Formula & Space group & Case & Theory & Result \\
\hline
rock-salt AgBr & Fm-3m & +0.5% biaxial strain in the (111) plane & r2SCAN & lowest zone-center optical phonon frequency (negative if imaginary) 80.19 1/cm \\
AlB$_{2}$N$_{3}$ & P6$_{3}$mc & +1% equibiaxial strain in (0001), other strain components zero & LDA & total (electronic + ionic) dielectric constant 9.0 \\
Sr2HfRuO6 & I4/m & +1% biaxial strain in the (100) plane & PBE & net spin moment 0.20 μB/atom \\
SiC$_{3}$ & Pmm2 & under 4 GPa & r2SCAN & electronic density of states near the Fermi level (within about 0.2 eV) 0.048 states/eV per atom \\
ScH$_{2}$F & P4/mmm & - & PBE & calculated electronic band gap 2.22 eV \\
Ta$_{2}$WC$_{3}$ & C2/m & - & PBEsol & average volume per atom 10.7 A^3/atom \\
Ru$_{3}$Cu$_{4}$Al$_{3}$ & Pm & - & PBEsol & electronic density of states near the Fermi level (within about 0.2 eV) 0.495 states/eV per atom \\
AlH$_{3}$ (aluminum trihydride) & R$\bar{3}$c & - & r2SCAN & conduction-band effective mass 0.33 m_e \\